{"formula": "L12 Fe₃Pt", "xc": "RPA@PBEsol", "remark": "doubtful: it includes the strain energy of another functional's geometry", "energy relative to the P2/m structure [meV/atom]": -0.15}
{"formula": "SnSTe", "sg": "R3̄m", "xc": "hybrid DFT (HSE06)", "remark": "doubtful: it includes the strain energy of another functional's geometry", "energy relative to the P2/m structure [meV/atom]": 56.92}